{"compound": "ordered In0.5Ga0.5P", "space_group": "#156", "system": "-4.5% (0001) biaxial strain", "method": "r²SCAN", "strain energy Es [meV/atom]": 52.53, "⟨σ∥⟩ (tension positive) [GPa]": -8.698}
{"compound": "gamma-Si3N4", "space_group": "Fd-3m", "system": "+0.5% biaxial strain in the (001) plane", "method": "GGA-PBE", "strain energy Es [meV/atom]": 0.690, "⟨σ∥⟩ (tension positive) [GPa]": 2.769}
{"compound": "Ca2FeO3Cl", "system": "sheet, +1% biaxial strain in its plane", "method": "SevenNet-0 (machine-learned potential)", "strain energy Es [meV/atom]": 1.791, "average in-plane stress (tensile positive) [N/m]": 2.620}
{"compound": "B1 LiH", "system": "+3% uniaxial strain parallel to [110]", "method": "r²SCAN", "strain energy Es [meV/atom]": 2.058, "longitudinal stress in uniaxial tension (+) or compression (−) [GPa]": 2.657}
{"compound": "In5GaN6", "space_group": "Pmm2", "system": "+4.5% biaxial strain in the (001) plane", "method": "GFN1-xTB (tight binding)", "strain energy Es [meV/atom]": 21.32, "⟨σ∥⟩ (tension positive) [GPa]": 4.518}
{"compound": "Ag5In4Sn", "space_group": "#8", "system": "+2% (010) biaxial strain", "method": "PET-MAD-S 1.6 (machine-learned potential)", "strain energy Es [meV/atom]": 3.185, "⟨σ∥⟩ (tension positive) [GPa]": 1.169}
{"compound": "Ba2ZrTiO6", "space_group": "#123", "system": "-0.5% uniaxial strain parallel to [001]", "method": "PET-OMat-S+D3(BJ) (machine-learned potential)", "strain energy Es [meV/atom]": 0.284, "longitudinal stress in uniaxial tension (+) or compression (−) [GPa]": -1.319}
{"compound": "Ta2TiSi6", "space_group": "#21", "system": "-3% [010] uniaxial strain, lateral dimensions fixed", "method": "MACE-MPA-0 (machine-learned potential)", "strain energy Es [meV/atom]": 17.15, "longitudinal stress in uniaxial tension (+) or compression (−) [GPa]": -13.24}
{"compound": "ordered Mg0.5Zn0.5O", "space_group": "#160", "system": "-2.4% (0001) biaxial strain", "method": "RPBE", "strain energy Es [meV/atom]": 11.22, "⟨σ∥⟩ (tension positive) [GPa]": -5.913}
{"compound": "chalcopyrite ZnSnP2", "space_group": "#122", "system": "+1.6% (100) biaxial strain", "method": "PET-OMAD-S+D3(BJ) (machine-learned potential)", "strain energy Es [meV/atom]": 3.217, "⟨σ∥⟩ (tension positive) [GPa]": 1.472}
{"compound": "LaYAl2S6", "space_group": "#155", "system": "-1.2% (0001) biaxial strain", "method": "GGA-PBEsol", "strain energy Es [meV/atom]": 3.262, "⟨σ∥⟩ (tension positive) [GPa]": -2.198}
{"compound": "Ta2NbCN2", "space_group": "#6", "system": "+1.5% (100) biaxial strain", "method": "PET-OMat-S (machine-learned potential)", "strain energy Es [meV/atom]": 9.862, "⟨σ∥⟩ (tension positive) [GPa]": 8.364}
{"compound": "ordered Zr0.5Ti0.5O2", "space_group": "#119", "system": "-1.6% (001) biaxial strain", "method": "rigid-ion Morse (force field)", "strain energy Es [meV/atom]": 8.490, "⟨σ∥⟩ (tension positive) [GPa]": -6.681}
{"compound": "Ba3HfTi2O9", "space_group": "#25", "system": "+1.6% uniaxial strain parallel to [010]", "method": "SevenNet-0 (machine-learned potential)", "strain energy Es [meV/atom]": 2.262, "longitudinal stress in uniaxial tension (+) or compression (−) [GPa]": 3.201}
{"compound": "BaPt2S3", "space_group": "#92", "system": "+0.8% (001) biaxial strain", "method": "GGA-PBE", "strain energy Es [meV/atom]": 0.748, "⟨σ∥⟩ (tension positive) [GPa]": 0.721}
{"compound": "BiIn3O6", "space_group": "R3", "system": "-2% biaxial strain in the (11-20) plane", "method": "MACE-MPA-0 (machine-learned potential)", "strain energy Es [meV/atom]": 6.543, "⟨σ∥⟩ (tension positive) [GPa]": -3.798}